{"formula": "C14H13NO4", "sg": "Pc", "xc": "r2SCAN+rVV10", "mean Bader basin volume (C) [Å³]": 9.3, "mean Bader basin volume (H) [Å³]": 6.2, "mean Bader basin volume (O) [Å³]": 17.0, "mean Bader basin volume (N) [Å³]": 11.3}
{"formula": "Cs3TlSe2O8", "sg": "P-3m1, #164", "xc": "r²SCAN", "mean Bader basin volume (Cs) [Å³]": 35.9, "mean Bader basin volume (Tl) [Å³]": 27.5, "mean Bader basin volume (Se) [Å³]": 8.6, "mean Bader basin volume (O) [Å³]": 18.3}